DFT results

## NiAuSn2 (P-3m1), constrained to the PtAuSn2 lattice
PW91 results
density of states within about 0.2 eV of the Fermi energy: 0.552 states/eV per atom
mean Fermi velocity ⟨v_F⟩: 6.385 10⁵ m/s

## TaVS5 (I4mm), P = 2 GPa
LDA results
density of states within about 0.2 eV of the Fermi energy: 0.529 states/eV per atom

## ZrN (P63/mmc)
WC results
remark: doubtful
density of states within about 0.2 eV of the Fermi energy: 0.310 states/eV per atom
mean Fermi velocity ⟨v_F⟩: 5.739 10⁵ m/s

## AlCu (R-3m), +2.4% [0001] uniaxial strain
PBE results
density of states within about 0.2 eV of the Fermi energy: 0.306 states/eV per atom
mean Fermi velocity ⟨v_F⟩: 9.257 10⁵ m/s

## PtNi3Ge2Si2 (Pm)
LDA results
density of states within about 0.2 eV of the Fermi energy: 0.297 states/eV per atom

## CuSbF2Br2 (P4mm), on the lattice of CuSbF2Cl2
LDA results
density of states within about 0.2 eV of the Fermi energy: 0.091 states/eV per atom

## Li6CuAl (P-6m2)
r²SCAN results
density of states within about 0.2 eV of the Fermi energy: 0.359 states/eV per atom

## SnSi4C2Ge3 (Cm), under biaxial strain of +2% in the (001) plane
PBE+D3 results
density of states within about 0.2 eV of the Fermi energy: 0.049 states/eV per atom

## CoCuSn2 (P-3m1), under biaxial strain of -0.5% in the (11-20) plane
r²SCAN results
density of states within about 0.2 eV of the Fermi energy: 0.596 states/eV per atom
mean Fermi velocity ⟨v_F⟩: 5.819 10⁵ m/s
strain energy E_s: 0.487 meV per atom
average in-plane stress (tensile positive): -0.766 GPa

## Pr2S2Te (I4/mmm), P = 2 GPa
PBEsol results
density of states within about 0.2 eV of the Fermi energy: 3.162 states/eV per atom
spin polarization near E_F: 100 %
largest atomic spin magnetic moment: 1.926 Bohr magnetons

## Ti2SiGe3 (Cm)
SCAN results
density of states within about 0.2 eV of the Fermi energy: 0.530 states/eV per atom

## LiW3S6 (P-3m1)
RPBE results
density of states within about 0.2 eV of the Fermi energy: 0.483 states/eV per atom

## CoNiSi4 (R-3m), +0.75% [0001] uniaxial strain
LDA results
density of states within about 0.2 eV of the Fermi energy: 0.177 states/eV per atom
strain energy E_s: 0.596 meV per atom
tension-positive uniaxial stress: 2.150 GPa

## Fe2SeTe (P-3m1)
PBE results
remark: doubtful
density of states within about 0.2 eV of the Fermi energy: 1.048 states/eV per atom
spin polarization near E_F: -38.40 %

## NbSTe, 2D form
PBEsol results
density of states within about 0.2 eV of the Fermi energy: 1.131 states/eV per atom

## hcp Ru, (10-10) plane strained biaxially by +1.5%, remaining dimensions unchanged
PBEsol results
density of states within about 0.2 eV of the Fermi energy: 0.833 states/eV per atom
mean Fermi velocity ⟨v_F⟩: 6.336 10⁵ m/s
strain energy E_s: 15.03 meV per atom
average in-plane stress (tensile positive): 11.88 GPa

## CaYPS (P4/mmm)
PBE results
density of states within about 0.2 eV of the Fermi energy: 0.029 states/eV per atom

## HfTiPtSe6 (P3m1), under biaxial strain of +3% in the (0001) plane
LDA results
remark: doubtful
density of states within about 0.2 eV of the Fermi energy: 0.286 states/eV per atom

## MoReSe2Te2 (P3m1)
r²SCAN+D3(BJ) results
density of states within about 0.2 eV of the Fermi energy: 0.607 states/eV per atom

## HfSeTe, sheet
PBEsol results
density of states within about 0.2 eV of the Fermi energy: 0.277 states/eV per atom

## Co3PdB2 (Fmm2)
WC results
density of states within about 0.2 eV of the Fermi energy: 1.148 states/eV per atom
spin polarization near E_F: -55.27 %
largest atomic spin magnetic moment: 0.908 Bohr magnetons

## ZrPtGe2 (Pmn21), +1.2% biaxial strain in the (010) plane
PBEsol results
density of states within about 0.2 eV of the Fermi energy: 0.396 states/eV per atom
strain energy E_s: 2.725 meV per atom
average in-plane stress (tensile positive): 2.249 GPa

## VSn2S6, sheet
PBE results
density of states within about 0.2 eV of the Fermi energy: 0.353 states/eV per atom
spin polarization near E_F: 96.67 %
largest atomic spin magnetic moment: 1.003 Bohr magnetons

## NbTi3Si4 (Pm)
PBE results
density of states within about 0.2 eV of the Fermi energy: 0.485 states/eV per atom

## PdNi (R-3m)
WC results
density of states within about 0.2 eV of the Fermi energy: 1.585 states/eV per atom
mean Fermi velocity ⟨v_F⟩: 2.895 10⁵ m/s
spin polarization near E_F: -78.67 %
largest atomic spin magnetic moment: 0.812 Bohr magnetons

## Pd2Pt2GeSi (P-6m2), constrained to the Pd2Ni2GeSi lattice
BLYP results
density of states within about 0.2 eV of the Fermi energy: 0.449 states/eV per atom

## NbMoCo6 (P-6m2), -2.25% [0001] uniaxial strain
LDA (VWN) results
density of states within about 0.2 eV of the Fermi energy: 1.021 states/eV per atom
largest atomic spin magnetic moment: 0.000 Bohr magnetons

## WP2 (I4/mmm)
LDA+SOC results
density of states within about 0.2 eV of the Fermi energy: 0.556 states/eV per atom
mean Fermi velocity ⟨v_F⟩: 6.620 10⁵ m/s

## TiCrC2 (R-3m), (11-20) plane strained biaxially by +1.5%, remaining dimensions unchanged
AM05 results
density of states within about 0.2 eV of the Fermi energy: 0.479 states/eV per atom
mean Fermi velocity ⟨v_F⟩: 2.849 10⁵ m/s

## Ta3Mo4 (C2/m)
revPBE results
density of states within about 0.2 eV of the Fermi energy: 0.486 states/eV per atom

## Ag5CuBi2 (Pmm2), constrained to the Ag5CuSn2 lattice
PBE results
density of states within about 0.2 eV of the Fermi energy: 0.270 states/eV per atom

## D03-ordered Fe3Al
PBEsol results
density of states within about 0.2 eV of the Fermi energy: 0.885 states/eV per atom
mean Fermi velocity ⟨v_F⟩: 2.530 10⁵ m/s
spin polarization near E_F: -45.45 %
largest atomic spin magnetic moment: 2.373 Bohr magnetons
experiment: ordered moment 2.14 μB (for Fe, Fe I site)